formula  space group  functional  modulus of elasticity in shear [GPa]  tensile modulus [GPa]
orthorhombic MgCuIn2  Cmcm  r2SCAN+rVV10  29  77
CuMg2AlTe4  I-42m  DFT (r2SCAN)  18  48
monoclinic CuV2Te4  C2/m  DFT (r2SCAN)  23  62
L21 ScPd2In  -  DFT (r2SCAN)  44  120
Zn2GeTe4  I-42m  DFT (r2SCAN)  19  48
CaCuSF  P4/nmm  r2SCAN+rVV10  43  111
orthorhombic Th2Se5  Pbcn  r2SCAN+rVV10  44  114
cubic ordered Mg0.75Zn0.25Te  P-43m  DFT (r2SCAN)  16  41
monoclinic AgZnGaS3  P21  r2SCAN+rVV10  25  67
MgZnTe2  I-42d  r2SCAN+rVV10  18  47
orthorhombic CaZnO2  Pnma  DFT (r2SCAN)  64  160
cubic CuMn2S4  Fd-3m  DFT (r2SCAN)  32  85
hexagonal ScTe  P63/mmc  DFT-PBEsol  34  87
hexagonal Ca3(BO3)P  P63/mmc  DFT (r2SCAN)  49  119
aragonite-type PrBO3  -  DFT (r2SCAN)  57  147
Hf2ZrPb  Cmcm  DFT (r2SCAN)  50  129